compound  case  functional  mag. moment on the O (atomic spheres, 6.38 fs) [μ_B]  mag. moment on the O (atomic spheres, 14.24 fs) [μ_B]  mag. moment on the O (atomic spheres, 24.53 fs) [μ_B]  mag. moment on the O (atomic spheres, 37.46 fs) [μ_B]  mag. moment on the O (atomic spheres, 55.93 fs) [μ_B]  mag. moment on the O (atomic spheres, 76.79 fs) [μ_B]
O-modified Ru(101̄0) (2.2 O nm⁻² added to the bare surface)  recoil ejection of O from the surface, 6.315 eV primary knock-on atom O in the topmost position, 3 O–Ru bonds to the slab, directed along the normal toward vacuum, 0.92 nm² cell, 0 K, one simulation  r2SCAN molecular dynamics  0.01  0.83  1.12  1.28  1.38  1.42